Simulation summary

We ran r²SCAN+rVV10 with HSE06 band edges on the tetragonal Ba$_4$As$_2$O(001)/hexagonal cadmium selenide (11$\bar{2}$0) heterojunction and found that its valence band lineup (Ba$_4$As$_2$O measured from CdSe) is 0.261 eV and its conduction band lineup (Ba$_4$As$_2$O measured from CdSe) is -0.0637 eV.
We ran r²SCAN+rVV10 with HSE06 band edges on the trigonal CuScS$_2$(11$\bar{2}$0)/cubic magnesium oxide (100) heterojunction and found that its valence band lineup (CuScS$_2$ measured from MgO) is 2.02 eV and its conduction band lineup (CuScS$_2$ measured from MgO) is -2.83 eV.
We ran r²SCAN+rVV10 with HSE06 band edges on hexagonal chromium antimonide (0001) on hexagonal aluminum nitride (11$\bar{2}$0) (remark: this method failed a lab check: a barrier's change between two metals on one substrate) and found that its E$_c$ − E$_F$ at the interface is 2.65 eV and its E$_F$ − E$_v$ at the interface is 3.00 eV.
When cubic lutetium oxide (100) with a silica(001) [P4$_1$2$_1$2] overlayer is calculated with r²SCAN+rVV10, the shortest interatomic distance across the interface is 1.57 angstrom.
We ran r²SCAN+rVV10 with HSE06 band edges on the orthorhombic scandium(III) sulfide (001)/cubic calcium pyroniobate (110) heterojunction and found that its valence band lineup (Sc$_2$S$_3$ measured from Ca$_2$Nb$_2$O$_7$) is 0.889 eV and its conduction band lineup (Sc$_2$S$_3$ measured from Ca$_2$Nb$_2$O$_7$) is -0.106 eV.
We ran r²SCAN with HSE06 band edges on a cobalt monosilicide contact on SiGe(110) and found that its E$_c$ − E$_F$ at the interface is 0.768 eV and its E$_F$ − E$_v$ at the interface is 0.266 eV.
We ran r²SCAN+rVV10 on cubic magnesium ditelluride (100) with an orthorhombic copper germanium telluride (010) overlayer and found that its shortest interatomic distance across the interface is 2.57 angstrom and its interfacial dipole energy is 0.0423 eV.
When amorphous SiO2/HfO2 with an oxide layer of 50% Dy and 50% Y is calculated with r²SCAN (remark: a learned potential made the glass), the threshold voltage shift ΔV$_{th}$ is -0.301 V, the thickness gain is 2.57 angstrom and the energy per cation relative to the crystalline oxide is -0.036 eV.
When monolayer magnesium chloride stacked on monolayer Bi$_2$Te$_2$S is calculated with HSE06 with r²SCAN's spin-orbit shift, the theoretical energy gap of MgCl$_2$ is 7.44 eV.
When Im-3m Nb(111) on P63/mmc BaAgSb(0001), fit 2 is calculated with r²SCAN+rVV10 with HSE06 band edges (remark: this method failed a lab check: a barrier's change between two metals on one substrate), the E$_c$ − E$_F$ at the interface is 0.533 eV and the E$_F$ − E$_v$ at the interface is -0.178 eV.
When I4/mcm TlInTe2(110) on P63mc BeO(10-10) is calculated with r²SCAN+rVV10, the work of separation is 0.261 J m⁻², the shortest interatomic distance across the interface is 3.02 angstrom and the interfacial dipole energy is -0.103 eV.
We ran r²SCAN+rVV10 on tetragonal silver indium selenide (101) with a tetragonal copper dialuminide (101) overlayer (remark: this method failed a lab check: work of separation) and found that its work of separation is 1.16 J m⁻².